DFT-r2SCAN run on Hg2AcO in P4/nmm finished: density = 11.18 g/cm³, energy above competing phases = 38 meV/atom, cohesive energy = 3.54 eV/atom, states at Fermi level = 0.30 per eV per atom
DFT-r2SCAN run on CrBaP2O7 in P-1 finished: distance of the first peak above the first inflection = 2.3 eV
DFT-r2SCAN run on SnMnMg2O6 in R3 finished: volume = 10.4 Å³/atom
r2SCAN+U run on FeY3O6 in Cmc21 finished: largest atomic moment = 3.73 μB, magnetisation = 0.44 T, lead of parallel spins over the best other order = 1 meV per magnetic atom
r2SCAN+rVV10 run on Sn4La3 in Cmcm finished: formation energy = -0.89 eV/atom
DFT-HSE06 run on CaRbIBr2 in P4mm finished: calculated band gap = 5.09 eV
Boltzmann equation in r2SCAN+rVV10 run on CdZn4Se5 in I-4, temperature: 300 finished: mean lattice thermal conductivity at 300 K by the Boltzmann equation in r2SCAN = 8.32 W/(m K), lattice thermal conductivity in its worst direction at 300 K by the Boltzmann equation in r2SCAN = 7.95 W/(m K), ratio of the best direction's lattice thermal conductivity to the worst's at 300 K by the Boltzmann equation in r2SCAN = 1.07, mean width of the phonons, as a share of their frequency, at 300 K by the Boltzmann equation in r2SCAN = 1.36 %, share of the lattice thermal conductivity that is tunnelling between modes at 300 K by the Boltzmann equation in r2SCAN = 1.94 %
DFT-r2SCAN run on InZr4C3 in P63/mmc finished: shear modulus = 115 GPa, Young's modulus = 278 GPa